Simulation summary

compound & symmetry & theory & result \\
\hline
Li$_{2}$NiOF$_{2}$ & P4/nmm & DFT-HSE06 & calculated smallest direct band-gap energy E$_{g}$,dir 4.78 eV \\
In$_{7}$GaO$_{12}$ & C2/c & DFT-HSE06 & calculated smallest direct band-gap energy E$_{g}$,dir 2.69 eV; calculated band gap including spin-orbit coupling 2.66 eV \\
LiSbTe$_{2}$ & R$\bar{3}$m & DFT-HSE06 & calculated smallest direct band-gap energy E$_{g}$,dir 1.18 eV; calculated band gap including spin-orbit coupling 0.84 eV \\
Ga$_{4}$Al$_{2}$O$_{9}$ & C2/m & DFT-HSE06 & calculated smallest direct band-gap energy E$_{g}$,dir 4.83 eV \\